Calculated properties

According to HSE06, interstitial H in trigonal CsHoK₂O₈P₂ (P3̄m1) (remark: 4f levels left out) has an E(+/-) - E_VBM of 4.77 eV and an E_CBM - E(+/-) of 2.03 eV. According to HSE06, substitutional C on the Al site complexed with substitutional La on the Al site in alpha-Al₂O₃ (R3̄c) has a pair binding energy for Fermi energy at mid-gap (energy cost of separating the pair) of 0.74 eV and a pair binding energy for neutral pair from neutral constituents (energy cost of separating the pair) of 0.98 eV. According to r²SCAN, the (101̄1) facet of hexagonal As₄MgRh₆ (P6̄m2) (terminated by a half layer of Rh, with As beneath) has a work function of 4.77 eV. According to r²SCAN, the (101) facet of tetragonal Al₄Cr₃ (I4/mmm) (Al-terminated, with Cr and Al beneath) has a direction-averaged surface stress (tensile positive) of 1.4 N/m.